- Y15TiSe16S16 in C2: r2SCAN net magnetization 0.0 μ_B/atom
- Mn$_2$FeAl (112) surface in Imm2, #44: RPBE (remark: on the first side of (112), next to Al, Fe and Mn) E$_{ads}$(dissociated N$_2$, adjacent fragments, RPBE) -1.21 eV
- AgCrSe2 in R3m: r2SCAN+rVV10 shear modulus 25 GPa, Young's modulus 68 GPa
- HfSnO4 in P2/c, carriers: electrons: HSE06 with spin-orbit coupling where it matters electron effective mass 0.48 m₀
- InAsS$_4$ in I$\bar{4}$, #82, O interstitial (O$_{i}$): the study of a defect in HSE06 (with r2SCAN's lattice and size correction) donor level below the CBM (HSE06) 2.23 eV, acceptor transition level of the defect above the valence band maximum (HSE06) 2.71 eV, deepest defect transition level measured from the nearer of the VBM and CBM (HSE06) 0.88 eV
- Mg$_3$CdS$_4$ in P$\bar{4}$3m, #215, P atom occupying a S lattice site (PS): the study of a defect (r2SCAN, against HSE06's band edges) ΔE$_f$ of the defect at midgap under optimal growth conditions for its formation 1.95 eV
- Sc$_3$SiS$_2$ (10$\bar{1}$) surface in C2/m, #12: r2SCAN E$_{surf}$ 0.7 J/m^2
- Sc$_2$ZnN in P6$_3$/mmc, #194: r2SCAN bulk elastic modulus 106 GPa
- Sr2BiO4 in Pbam: r2SCAN atomic volume 16 A^3/atom
- MgPd$_2$Ag (100) surface in I4/mmm, #139: r2SCAN vacuum work function 4.3 eV
- Sr$_2$CuO$_4$ in I4/mmm, #139: r2SCAN theoretical density 5.54 g/cm^3, formation energy with respect to competing phases 33 meV/atom, cohesive energy 4.71 eV/atom
- Zr$_4$CoPd (100) surface in I422, #97: r2SCAN E$_{surf}$ 1.8 J/m^2